Hf2CrSi2 in C2/m | DFT-PBEsol | mean distance from the Cr site to its 4 nearest neighbours: 2.346 Å
C3 Cr2 La2 in C2/m | DFT-r2SCAN | mean distance from the Cr site to its 4 nearest neighbours: 1.961 Å